ωB97M-V/C-PCM//B3LYP-D4 run on hydrolysis of the Al–Sb bond in the AlSb cluster model Al(OH)2(H2O)-SbH2 by H2O in aqueous solution, hydrolysis in pure H₂O, 3 explicit waters in addition to the reactants (remark: this method missed its lab check; includes the metal's uptake of water; the metal may hold too few waters) finished: Gibbs free energy of association of the separated reactants into the reactant complex at 25 °C = -22.0 kJ mol⁻¹, Gibbs energy of the first transition state relative to the separated reactants (Al-Sb breaks, 25 °C) = 4.5 kJ/mol, Gibbs energy of the intermediate relative to the separated reactants (with the bond broken and no new group other than water on the metal, 25 °C) = -1.5 kJ/mol, G(TS2) − G(separated reactants) for H transfer at 25 °C = 2.1 kJ mol⁻¹, Gibbs energy ΔG of the post-reactive complex relative to the reactants at infinite separation (25 °C) = -71.2 kJ mol⁻¹
harmonic transition-state theory on rev-vdW-DF2 run on *SiBrCl3 → *SiCl3 + *Br on NbSi2(10-12) (Si-terminated) (remark: this method missed its lab check on barriers) finished: log10 of the forward rate constant in s⁻¹ at 200 °C = 9.0, log10 of the forward rate constant in s⁻¹ at 300 °C = 9.6, log10 of the forward rate constant in s⁻¹ at 400 °C = 10.0, base-10 logarithm of the per-site reverse rate constant in s⁻¹ at 300 °C and unit coverages = -2.2, log₁₀ of the surface reaction probability per collision from the gas phase at 300 °C = -3.5
DFT (r2SCAN) run on In-Ga-O in the amorphous phase (In:Ga at. ratio 1:1), O atom (bonded to 1 In and 2 Ga; 3.57 Å from the defect) at interstitial H (charge +1; as a hydroxyl; nearest metals In at 2.7 Å, In at 2.7 Å, In at 2.9 Å, Ga at 2.9 Å and In at 3.0 Å) (remark: not checked against measurements; a learned potential made the glass; without the cell's charged background, about 0.2 eV higher per unit of positive charge; with the core hole its sign may differ) finished: initial-state ΔBE(O 1s) vs. the O mean in the defect-free film = -0.02 eV, O 1s binding energy shift without final-state effects, relative to the same atom in the absence of the defect = 0.04 eV
DFT (r2SCAN) run on hexagonal La2O3, Si_La, energetically preferred configuration in each charge state (remark: not checked against measurements) finished: E(+/-) - E_VBM = 3.96 eV, pressure coefficient of ε(+1/-1) − EV = 19 meV/GPa, pressure coefficient of the energy separation from the (+1/-1) level up to the CBM = -17 meV/GPa
ωB97M-V//r2SCAN+rVV10 run on bare AlN(10-10), etch step Cl2(g) → Cl (on 1 Al and 1 N) + Cl (on 1 Al) (Cl2 breaking its Cl-Cl bond), 0.93 nm² cell (remark: not checked against measurements) finished: adsorption energy E_ads prior to reaction, with negative values for exothermic adsorption = -0.62 eV, reaction energy from the separated reactants to the product = -3.15 eV
optB88-vdW//rev-vdW-DF2 run on reaction Rh(CH3C(O)CHC(CH2)O)(acac)2* → Rh(acac)2* + CH3C(O)CHC(CH2)O* on Rh(111), acac: acetylacetonate (remark: this method puts whole depositions too far uphill) finished: ΔE of reaction with adsorbates at infinite separation = -0.33 eV
hybrid DFT (HSE06) run on a-HfO2/a-InGaZnO4 interface with a nearby oxygen vacancy, interface 1, depth 0.8 Å into a-HfO2, CN(Ga) = 1, CN(Hf) = 2, CN(Zn) = 1 (remark: one site in one model) finished: integrated spin density in charge state 0 = 0.00 Bohr magnetons, shortest Ga–Zn separation across the vacancy, charge state 0 = 2.45 Å
r2SCAN with HSE06 band edges run on anatase (TiO2), Ag_Ti (remark: less sure for a partly filled d or f shell; the host's gap is unsure) finished: E(-/2-) - E_VBM = 2.00 eV, E_CBM - E(-/2-) = 1.64 eV, E(2-/3-) - E_VBM = 2.74 eV, E_CBM - E(2-/3-) = 0.90 eV
RPBE//r2SCAN+rVV10 run on β-ZrF4(-111), reaction ZrCl3* + F* + SiCl4(g) → ZrCl4* + SiFCl3(g) at a top Zr atom (originally bonded to 6 F), 1.80 nm² cell (remark: not checked against measurements; a state may be metastable) finished: reaction energy of ligand uptake = 0.80 eV
r2SCAN+rVV10 run on rearranged form of amorphous SiO2 with free OH, 1.45 nm² supercell (remark: one patch of a glass that a learned potential made) finished: valence band maximum of the slab's upper half relative to vacuum = -8.29 eV, conduction band minimum of the slab's upper half relative to vacuum = -1.95 eV
r2SCAN+rVV10 run on organosilicate glass (SiCOH) with CH3/Si = 2/3 (Si27C18O45H54 model), one He atom, saddle point at one simulation cell's bottleneck, Si13O13 ring, centered 1.48 Å from the closest atom of the pristine glass, closest contact He···H = 2.21 Å (remark: the glass is a bond-switching model) finished: maximum guest harmonic frequency in the frozen-host approximation = 290 cm⁻¹, 2nd highest harmonic frequency from the guest-only partial Hessian = 130 cm⁻¹
DLPNO-CCSD(T)/CBS//B3LYP-D4 plus ωB97M-V/SMD solvation run on the aqueous cleavage of the Si-Si bond of Si(SiH3)F2-SiH3 (a cluster model of silicon) by NH3, 3 further explicit waters, etchant at 1 mol/L, associative path (remark: this method missed its lab check; in ωB97M-V/SMD it lies below a neighboring minimum, so is no barrier from that side) finished: G(TS3, 2 H transfers) − ΣG(isolated reactants) at 25 °C = 96.9 kJ mol⁻¹
HSE06 on r2SCAN geometries run on amorphous Ga2O3, O atom (bonded to 3 Ga; 2.79 Å from the defect) at interstitial H (charge -1; as a hydroxyl; nearest metals Ga at 2.5 Å, Ga at 2.5 Å, Ga at 2.6 Å, Ga at 2.7 Å and Ga at 2.7 Å) (remark: such values missed their lab check; a learned potential made the glass; metals trap two of the electrons, and in HSE06 such forms are almost never as stable as charge +1; includes a lasting rearrangement of the glass) finished: electric quadrupole coupling constant C_Q of the O-17 nucleus = 5.51 MHz
r2SCAN+rVV10 run on α-GeSe in Pnma, no. 62, N_Se finished: net atomic charge of N from Bader analysis, defect charge state 0 = -1.50 e, net atomic charge of N from Bader analysis, defect charge state -1 = -1.56 e
r2SCAN-D4//ωB97X-D3(BJ) run on gas-phase dissociation AlCpH → AlH + Cp (remark: not checked against measurements) finished: bond dissociation energy (BDE) at 0 K = 2.39 eV
hybrid DFT (HSE06) run on amorphous In-Ga-Zn-O (In:Ga:Zn = 1:3:2), O vacancy (charge +1; the missing O was bonded to 2 Ga and 1 Zn; nearest metals Ga at 1.9 Å, Zn at 2.0 Å, Ga at 2.2 Å, Ga at 3.7 Å and Zn at 3.9 Å) (remark: not checked against measurements; a learned potential made the glass) finished: energy relative to the average of the two neighboring charge states (positive if this form is never stable) = 1.29 eV
r2SCAN+rVV10 run on (100)-oriented silicon with a bare surface of tilted dimers in p(2×2) periodicity, etch step SOCl2(g) → Cl (on 1 Si) + SOCl (on 1 Si) (SOCl2 breaking its S-Cl bond), cell area 1.18 nm² finished: change in the slab's outward dipole per simulation cell from the unreacted surface to the products before desorption = -0.17 e Å
ωB97X-D3(BJ) run on gaseous Hf(EtCp)(NMe2)2⁺, singlet, rearranged, cation of: bis(dimethylamido)(ethylcyclopentadienyl)hafnium finished: ZPE = 8.374 eV
LAK on r2SCAN geometries run on amorphous In-Ga-Zn-O (In:Ga:Zn = 2:2:1), O atom (bonded to 1 In, 1 Ga and 1 Zn; to 2 In, 1 Ga and 1 Zn without the defect; 3.72 Å from the defect) at interstitial H (charge -1; as a hydroxyl; nearest metals Zn at 2.5 Å, Ga at 2.5 Å, In at 2.7 Å, Ga at 2.8 Å and Ga at 2.8 Å) (remark: such values missed their lab check; a learned potential made the glass; metals trap two of the electrons, and in HSE06 such forms are almost never as stable as charge +1) finished: electric quadrupole coupling constant C_Q of the O-17 nucleus = 4.88 MHz
ωB97M-V/SMD//B3LYP-D4 run on first transition state in the aqueous cleavage of the Si-H bond of Si(SiH3)(PH2)(OH)-H (a cluster model of silicon with phosphorus) by F⁻, 3 further explicit waters, etchant at 1 mol/L, associative path; at this point: Si-F forms finished: Wiberg bond order (WBO) of the silicon–hydrogen bond to the leaving group = 0.87, q_IAO(central Si) = 0.92 e, intrinsic atomic orbital (IAO) charge of the departing hydrogen = -0.19 e, WBI(Si–F, forming) = 0.17
PBE0-D3(BJ)//ωB97X-D3(BJ) run on gas-phase dissociative ionization e⁻ + GaMe3(NHMe2) → GaMe3 + HNMe2⁺ + 2 e⁻ (remark: not checked against measurements) finished: thermochemical onset at 0 K = 8.87 eV
PW6B95-D3(BJ)//ωB97X-D3(BJ) run on protolytic elimination of H2 from RhH(CO)4 + N2H4 to form Rh(NH2NH)(CO)4 in the gas phase (remark: the same calculation in ωB97M-V missed its lab check on transition metals' reaction enthalpies; a species has a lower, rearranged form) finished: enthalpy of reaction at 298 K = 93.0 kJ mol⁻¹
rev-vdW-DF2//r2SCAN+rVV10 run on Zr(NMe2)4 adsorbed on Ge(100)-(2×1), with one Cl on each dimer atom, coverage 0.78 per nm², intact (remark: not checked against measurements; the gap nearly closes, so it's sensitive to the cell and method; at best metastable, as a reacted form is lower in r2SCAN+rVV10) finished: adsorption energy (negative if bound) = -0.64 eV
PBE0-D3(BJ)/SMD//B3LYP-D4 with no outer waters run on aqueous conversion of [Cu(P2O7)(H2O)4]²⁻ (octahedral, doublet, ligand bound by 2 phosphoryl O) to [Cu(P2O7)(H2O)3]²⁻ (square pyramidal, doublet, ligand bound by 2 phosphoryl O), balanced by liquid water; ligand, in any protonation state: pyrophosphate (remark: not checked against measurements) finished: Gibbs energy change under standard-state conditions at 25 °C = 18.0 kJ mol⁻¹